Task: estimate the DFT (LDA) result for the (100) surface of orthorhombic Ge2La3Ni2 in Immm (8.5 Å thick) (remark: doubtful: it includes the strain energy of another functional's geometry).
Answer: γ_surf 1.26 J m-2

Q: What does DFT (r2SCAN) give for the (010) surface of FeB4 in Pnnm (7.9 Å film) (remark: doubtful: it includes the strain energy of another functional's geometry)?
A: The γ_surf is 3.70 J m-2.

Q: What does DFT (PBEsol) give for the (001) surface of tetragonal NbNi2 in I4/mmm (7.8 Å thick)?
A: The γ_surf is 2.72 J m-2.

Q: What does DFT (PBEsol) give for the (100) surface of orthorhombic CdHgSe5Zn3 in Imm2 (6.2 Å thick)?
A: The γ_surf is 0.37 J m-2.

Q: What does hybrid DFT (HSE06) give for the (100) surface of tetragonal Ag3GaPd4 in I4/mmm (4.2 Å thick) (remark: doubtful: it includes the strain energy of another functional's geometry)?
A: The γ_surf is 1.02 J m-2.

Q: What does DFT (PBEsol) give for the (100) surface of orthorhombic CuK2Se4V in Fddd (5.5 Å thick)?
A: The γ_surf is 0.79 J m-2.

Task: estimate the HSE12s result for the (110) surface of tetragonal CoFe5Ni4 in P4/mmm (7.0 Å thick) (remark: doubtful: it includes the strain energy of another functional's geometry).
Answer: γ_surf 1.19 J m-2

Q: What does DFT (r2SCAN) give for the (001) surface of orthorhombic C4OTi5 in Immm (15.2 Å thick)?
A: The γ_surf is 3.56 J m-2.

Task: estimate the OFR2 result for the (001) surface of orthorhombic Al2IrLa in Cmcm (11.0 Å thick) (remark: doubtful: it includes the strain energy of another functional's geometry).
Answer: γ_surf 1.38 J m-2

Q: What does MEAM (force field) give for the (110) surface of tetragonal Co2Fe3Ni in P4mm (3.5 Å thick)?
A: The γ_surf is 2.10 J m-2.

Task: estimate the DFT (r2SCAN) result for the (110) surface of orthorhombic C2Ge3 in Imm2 (11.4 Å thick).
Answer: γ_surf 1.71 J m-2

Task: estimate the PET-MAD-S 1.6 (machine-learned potential) result for the (110) surface of cubic MoO6Ra2Y in Fm-3m (11.9 Å thick).
Answer: γ_surf 1.26 J m-2

Task: estimate the MACE-MPA-0 (machine-learned potential) result for the (100) surface of orthorhombic ordered Cd0.4Hg0.6Te in Imm2 (9.2 Å thick).
Answer: γ_surf 0.12 J m-2

Task: estimate the hybrid DFT (HSE06) result for the (100) surface of tetragonal GeScSe in P4/nmm (11.0 Å thick) (remark: doubtful: it includes the strain energy of another functional's geometry).
Answer: γ_surf 1.06 J m-2

Q: What does DFT (LDA) give for the (11-20) surface of hexagonal NTiZr2 in P6_3/mmc (7.9 Å thick) (remark: doubtful: it includes the strain energy of another functional's geometry)?
A: The γ_surf is 2.14 J m-2.

Task: estimate the vdW-DF-cx result for the (010) surface of orthorhombic Pt2ScSi in Cmcm (14.6 Å thick) (remark: doubtful: it includes the strain energy of another functional's geometry).
Answer: γ_surf 2.33 J m-2

Q: What does hybrid DFT (HSE06) give for the (110) surface of tetragonal GaSbSn2 in I-42d (4.5 Å thick) (remark: doubtful: it includes the strain energy of another functional's geometry)?
A: The γ_surf is 0.56 J m-2.

Q: What does PET-MAD-S 1.6 (machine-learned potential) give for the (001) surface of YAsTe in Pnma (6.0 Å film)?
A: The γ_surf is 1.10 J m-2.

Q: What does MS-B86bl give for the (001) surface of tetragonal MnTa2 in I4/mmm (4.8 Å thick) (remark: doubtful: it includes the strain energy of another functional's geometry)?
A: The γ_surf is 3.17 J m-2.

Task: estimate the DFT (r2SCAN) result for the (010) surface of orthorhombic La3O6Sc in Amm2 (4.7 Å thick) (remark: doubtful: the cell's symmetry or starting geometry may have kept it from a lower structure).
Answer: γ_surf 2.03 J m-2

Task: estimate the DFT (PBEsol) result for the (100) surface of tetragonal In4SbTe3 in I4/mmm (12.3 Å thick).
Answer: γ_surf 0.28 J m-2

Q: What does HSEsol give for the (100) surface of orthorhombic GeTa2 in Pnma (13.6 Å thick) (remark: doubtful: it includes the strain energy of another functional's geometry)?
A: The γ_surf is 3.42 J m-2.

Q: What does PET-OMat-S (machine-learned potential) give for the (110) surface of tetragonal ordered LaP0.5As0.5 in P4/mmm (6.0 Å thick)?
A: The γ_surf is 0.54 J m-2.

Q: What does optB86b-vdW give for the (001) surface of orthorhombic BiSc3Te2 in Immm (18.6 Å thick) (remark: doubtful: it includes the strain energy of another functional's geometry)?
A: The γ_surf is 0.87 J m-2.

Task: estimate the HSE12s+SOC result for the (110) surface of cubic TaTiW2 in F-43m (11.2 Å thick) (remark: doubtful: it includes the strain energy of another functional's geometry).
Answer: γ_surf 2.91 J m-2

Task: estimate the DFT (r2SCAN) result for the (100) surface of SrZnRhSn2 in P4/nmm (6.9 Å film).
Answer: γ_surf 0.90 J m-2

Task: estimate the hybrid DFT (HSE06) result for the (100) surface of orthorhombic BrNZn2 in Pna2_1 (15.5 Å thick) (remark: doubtful: it includes the strain energy of another functional's geometry).
Answer: γ_surf 0.64 J m-2

Task: estimate the HISS result for the (11-20) surface of SrLa2P in R3m (8.1 Å film) (remark: doubtful: it includes the strain energy of another functional's geometry).
Answer: γ_surf 0.72 J m-2

Q: What does HISS give for the (10-10) surface of Hf6VAs2 in P-62m (19.1 Å film) (remark: doubtful: it includes the strain energy of another functional's geometry)?
A: The γ_surf is 1.44 J m-2.

Task: estimate the MACE-MPA-0 (machine-learned potential) result for the (110) surface of tetragonal NiSe2 in I4_1/amd (9.7 Å thick).
Answer: γ_surf 0.35 J m-2

Task: estimate the SevenNet-0 (machine-learned potential) result for the (110) surface of tetragonal Se4V5 in I4/m (19.5 Å thick).
Answer: γ_surf 0.24 J m-2

Q: What does DFT (PBEsol) give for the (101) surface of Zr4IrPt in P4/mcc (6.3 Å film)?
A: The γ_surf is 1.98 J m-2.